First-principles data

formula; space group; method; plasma frequency along the a axis [eV]; plasma frequency ωp along c [eV]
La1 Ni2 Si2; I4/mmm; DFT (r2SCAN); 4.4; 5.2